Computed values

hexagonal TaN (tantalum nitride) (#189), He_{i} diffusion
functional: PBEsol on rescaled r2SCAN geometries
remark: not checked against measurements
classical energy barrier to three-dimensional migration (no ZPE): 2.71 eV
migration energy Em for three-dimensional diffusion including r2SCAN ZPE: 2.67 eV